{"formula": "RuO2", "sg": "Pa-3", "xc": "r2SCAN+D3(BJ)", "density of states within about 0.4 eV of the Fermi level [states/eV per atom]": 0.505}
{"formula": "Ti2CuH2", "sg": "I4/mmm", "xc": "AM05", "density of states within about 0.4 eV of the Fermi level [states/eV per atom]": 0.726}
{"formula": "L21 Co₂FeAl", "case": "Zn(Al), 1 in 8", "xc": "DFT-PBEsol", "density of states within about 0.4 eV of the Fermi level [states/eV per atom]": 0.437, "spin polarisation near the Fermi level [%]": 2.20, "net spin moment of the cell [μB]": 38.85, "largest spin moment on one atom [μB]": 2.729}
{"formula": "NbTi₂SnS₈ (niobium titanium tin sulfide)", "sg": "#5", "case": "In(Ti) (site 1 of 2), 1 in 8", "xc": "v2-sregTM", "density of states within about 0.4 eV of the Fermi level [states/eV per atom]": 0.274}
{"formula": "Hf-Rh-Ag compound HfRh₂Ag", "sg": "#123", "xc": "DFT (LDA)", "density of states within about 0.4 eV of the Fermi level [states/eV per atom]": 0.853}
{"formula": "NbMnAu2", "sg": "P4/mmm", "case": "neutral Au vacancy, 32-atom cell", "xc": "DFT-HSE06", "density of states within about 0.4 eV of the Fermi level [states/eV per atom]": 0.462, "net spin moment of the cell [μB]": 0.000, "largest spin moment on one atom [μB]": 4.455}
{"formula": "Ti-Ir compound Ti₅Ir₃", "sg": "#123", "xc": "OFR2", "density of states within about 0.4 eV of the Fermi level [states/eV per atom]": 0.732}
{"formula": "Ta5Mo3", "sg": "Pmm2", "case": "Nb substituting for Mo (next to 2 Mo and 6 Ta), 1 in 12", "xc": "DFT-r2SCAN", "density of states within about 0.4 eV of the Fermi level [states/eV per atom]": 0.913}
{"formula": "Hf₃C₂Si", "sg": "#194", "case": "Ge(Si), 25% Ge", "xc": "HSE12s", "density of states within about 0.4 eV of the Fermi level [states/eV per atom]": 0.230}
{"formula": "Ca-Mg-Y compound CaMg₆Y₂", "sg": "#162", "case": "neutral Va(Ca), 54-atom cell", "xc": "DFT-r2SCAN", "density of states within about 0.4 eV of the Fermi level [states/eV per atom]": 0.797}
{"formula": "La-Pt-Zn compound La₂Pt₆Zn", "sg": "#164", "xc": "r2SCAN+rVV10", "density of states within about 0.4 eV of the Fermi level [states/eV per atom]": 0.343}
{"formula": "Ca₆InO₈ (calcium indium oxide)", "sg": "#225", "case": "neutral Hᵢ, 30-atom cell", "xc": "DFT-r2SCAN", "density of states within about 0.4 eV of the Fermi level [states/eV per atom]": 0.461}